Calculated properties

Formula & Symmetry & Method & Computed electronic band gap [eV] \\
\hline
HgZnC2O6 & R-3 & r2SCAN+D4 & 2.08 \\
calcium bromide & P-3m1 & GW (G₀W₀@LDA) & 6.72 \\